{"compound": "C10H8N2", "space_group": "P21/c", "method": "PBEsol+D3(BJ)", "remark": "doubtful", "hole conductivity effective mass (directional harmonic mean) [m₀]": 4.870}
{"compound": "tetragonal Rb2CdGeSe4", "space_group": "I-4", "system": "+4.5% shear deformation between [100] and [001]", "method": "r2SCAN", "hole conductivity effective mass (directional harmonic mean) [m₀]": 0.797, "strain energy [meV atom⁻¹]": 2.024, "τ_shear [GPa]": 0.449}